formula & symmetry & case & experimental value & method & remark & result \\
\hline
NbV4Ni4P4 & I4/m & - & - & r2SCAN meta-GGA & - & formation energy -0.79 eV per atom \\
ScInTe2 & R-3m & - & - & r²SCANh & - & density 5.57 g/cm³; energy above competing phases 31 meV/atom \\
InSiTe3 & P-31m & magnesium interstitial & - & the study of a defect (r²SCAN+rVV10, against HSE06's band edges) & - & defect's formation energy in mid-gap, under the growth that favours it 0.50 eV; interstitial's formation energy in mid-gap, from its element -1.29 eV \\
Th5Ge3 & P63/mcm & - & - & r²SCAN+rVV10 & - & formation energy -0.65 eV per atom \\
CaGa2O4 (calcium gallate) & Pna21 & yttrium replacing calcium & - & the study of a defect in HSE06 (with r²SCAN's lattice and size correction) & - & defect's donor level by HSE06, below the conduction-band bottom 0.06 eV; defect's acceptor level by HSE06, above the valence-band top 4.88 eV; defect's deepest level by HSE06, from the nearer band edge 0.06 eV \\
GeTe (germanium telluride) & Pnma & - & - & the RPA on parting layers (on PBEsol's orbitals, with r²SCAN+D4's spacing and relaxation) & - & exfoliation energy by the RPA 24.2 meV/Å² \\
B2 FeCo & - & - & - & r²SCAN with the RPA's correction & - & mean energy of a set of vacancies with the RPA's correction 1.74 eV \\
Sc2SbSe & Pmmn & (011) surface & - & r²SCAN+rVV10 & - & work function 3.29 eV \\
MnPt15Se16 & Fmm2 & - & - & r2SCAN meta-GGA & - & calculated band gap 0.45 eV \\
V8Ga & I4/mmm & - & - & r2SCAN meta-GGA & - & net magnetic moment 0.00 μB per atom \\
CeCuGeH & P-3m1 & (01-12) surface & - & r2SCAN meta-GGA & on (01−12), nearest to Ge & barrier to splitting gaseous H2 in r2SCAN 0.029 eV \\
Bi3O2S3 & I4/mmm & - & - & HSE06 hybrid DFT & - & calculated least direct gap 0.87 eV; calculated band gap with spin-orbit coupling 0.40 eV \\
ThHg2 & P63/mmc & (10-12) surface & - & RPBE & - & adsorption energy of whole NH3 in RPBE -0.75 eV \\
SmAgSi & P-62m & - & - & r2SCAN meta-GGA & - & formation energy -0.62 eV per atom \\
La2Te & I4/mmm & - & - & r²SCAN+rVV10 & - & bulk modulus 58 GPa \\
bixbyite indium oxide & Ia-3 & - & optical gap = 3.7 eV & r²SCAN+rVV10 & - & calculated least direct gap 1.65 eV \\